Simulation summary

Si(SiH₃)(OH)₂-SiH₃ + H2O (aqueous Si–Si cleavage assisted by H2NCH2CH2NH2, Si cluster model), microsolvated by 3 extra waters, 1 mol/L etchant, associative route | LC-ωPBE-D3(BJ)/SMD//B3LYP-D4 (remark: this method missed its lab check) | ΔG(isolated reactants → IM3) at 25 °C (bond broken and new group on the center in IM3) 8.2 kJ/mol | ΔG_TS4 relative to the sum of the isolated reactants (H transfer, T = 25 °C) 17.5 kJ/mol | relative Gibbs energy of the post-reaction complex (25 °C, separated reactants as zero) -102.4 kJ/mol
bare m-HfO₂(-111) surface, O atom (in OH; bonded to H, and to Hf of the surface; accepting an H bond from O) of reacted H2O (split into OH (on Hf) and H (on O)), surface coverage 0.76 nm⁻² | PBEsol ΔSCF on r2SCAN+rVV10 geometries (remark: not checked against measurements; other products may be lower) | O 1s core-level shift with respect to O bound to 2 H atoms in gaseous H₂O -3.71 eV
α-cristobalite SiO₂(101) slab with 4.9 single Si–OH groups per square nanometer of surface, reaction O-AlMe(OiPr)* + NH2 → O-Al(OiPr)(CH2)* + NH3 (hydrogen abstraction by a radical; following O-H* + AlMe2(OiPr) → O-AlMe(OiPr)* + CH4; the grafted Al is bonded to one O and one OH of the surface), 1.63 nm² surface cell | RPBE//r2SCAN+rVV10 (remark: not checked against measurements; a lower path may exist; depends by tenths of an eV on whether the radical is hydrogen-bonded; depends on whether the radical takes a hydrogen bond) | energy barrier relative to the adsorbed reactants 0.20 eV | E(TS) − E(separated reactants) 0.20 eV | E(TS) − E(adsorbed products) 0.88 eV | overall energy barrier including desorption (largest rise from any state to a subsequent one) 0.33 eV
aqueous species Ru(C₂H₈N₂)₂(H₂O)₂³⁺, octahedral, doublet, ligand bound by 4 amine N; ligand, in any protonation state: ethylenediamine | B3LYP-D4/C-PCM with no outer waters | highest harmonic vibrational frequency 3801 cm-1
zinc-blende Si₀.₅Ge₀.₅ in F-43m, Ga substituting for Si, an ordered alloy, charge -1, atom: Si with 4 Ge at 2.39 to 2.41 Å, 3.9 Å from the defect | PBEsol ΔSCF on r2SCAN geometries (remark: such values missed their lab check; one k-point can split like atoms by about 0.3 eV; the frozen core may make Si's shifts 10 to 20% too large) | Si 2p core-level shift (CLS) referenced to the ideal bulk crystal -0.28 eV
initially bare Cu(111), after adsorbing 1.5 Br per nm², reaction 1/2 Br2(g) → Br(surface), 0.66 nm² cell | RPBE//r2SCAN+rVV10 (remark: r2SCAN+rVV10 missed its lab check) | avg. reaction energy, zero to current coverage -1.32 eV
reaction Al(acac)(CH3)* → Al(CH3)* + acac* on Mo(110), acac: acetylacetonate | optB88-vdW//rev-vdW-DF2 (remark: the same calculation in rev-vdW-DF2 missed its lab check; DFT didn't follow the whole path) | intrinsic activation energy of the surface step, from the adsorbed reactant 0.59 eV
tetragonal Hf₀.₇₅Zr₀.₂₅O₂ in P42/nmc with non-compensating O vacancies at 4.69% of the O sites, cell and ions relaxed to zero stress, single Hf₂₄Zr₈O₆₁ SQS cell | r2SCAN (remark: not checked against measurements; the tetragonal cell is distorted, and is tetragonal only on average) | theoretical bandgap energy (counting any defect levels) 1.06 eV
clean ruthenium (0001) surface, ordered monolayer of the carboxylic acid C7H6O2 (R-COOH → RCOO* + ½ H2, R = phenyl), packing density 3.17 molecules/nm², 1 per supercell | optB88-vdW on rev-vdW-DF2 geometries (remark: not checked against measurements; noisy by about 0.05 eV) | surface work function prior to functionalisation 5.32 eV
nitrogen substituting for oxygen in amorphous indium zinc oxide with In:Zn = 1:2, q = 0, N bound to Zn (1.87 Å), In (2.07 Å) and In (2.09 Å) | r2SCAN (remark: a learned potential made the glass) | net Bader charge of that nitrogen atom -1.12 e
the gas-phase ion-pair formation e⁻ + Ta(SH)4 → Ta(SH)3⁺ + SH⁻ + e⁻ | PBE0-D3(BJ)//ωB97X-D3(BJ) (remark: not checked against measurements) | 0 K thermochemical limit for the reaction 8.62 eV
tungsten monocarbide (WC) in P-6m2, Mg substituting for W | r2SCAN | QTAIM atomic charge q(Mg) 1.66 e | Mg magnetic moment 0.0 Bohr magnetons | Ω_rel 1.5 Å3 | d_min(Mg-C) 2.29 Å | d_min(Mg-W) 2.80 Å
Mg3Pt in P63/mmc, r2SCAN structure | r2SCAN | G/A (ballistic) across (0001) 0.671 ×10¹⁵ S/m² | G/A (ballistic) across (10-10) 0.656 ×10¹⁵ S/m² | G/A (ballistic) across (11-20) 0.641 ×10¹⁵ S/m² | G/A (ballistic) across (10-11) 0.683 ×10¹⁵ S/m²
gallium monoarsenide (GaAs) in F-43m, periodically ordered alloy containing 1 Be_Ga per 8 Ga lattice sites, F-43m Ga₇BeAs₈ cell, zero net charge, (111)[11-2] shear deformation with all other strains free to relax | RPBE | Cauchy shear stress τ under 42% shear deformation 5.39 GPa
GaN (wurtzite), Zn content 8.33% and Zr content 8.33% of cation sites, zero stress, single Ga₄₀Zn₄Zr₄N₄₈ SQS, homogeneous polarization switching via the nonpolar h-BN-like phase | HSE06 on r2SCAN+rVV10 geometries | theoretical bandgap energy (at the transition state) 2.51 eV
a-Al₂O₃ with a surface OH coverage of 7.2 per nm², reaction O-H* + Ru(EtCp)2 → O-Ru(EtCp)* + EtCpH (Ru(EtCp)2 = bis(ethylcyclopentadienyl)ruthenium), 1.11 nm² slab cell, gas phase at 10 Pa | transition-state theory on HSE06-D3(BJ)//r2SCAN+rVV10 (remark: r2SCAN+rVV10 missed its lab check on sticking probabilities; one patch of a glass that a learned potential made; the slab has a lower form) | base-10 logarithm of the reverse rate coefficient in s⁻¹ at 250 °C 9.4 | log10 of the probability of reaction per gas-surface collision at 250 °C -16.2